First-principles data

formula	system	method	distance between Rh and its nearest neighbor As in the -1 charge state [Å]	Rh displacement from the ideal lattice site, charge state -1 [Å]	distance between Rh and its nearest neighbor As in the -2 charge state [Å]	Rh displacement from the ideal lattice site, charge state -2 [Å]
luzonite-type Ga₃AlAs₄	Rh-for-Ga substitution, alloy with ordered site occupancies	DD-RSH-CAM	2.45	0.01	2.41	0.23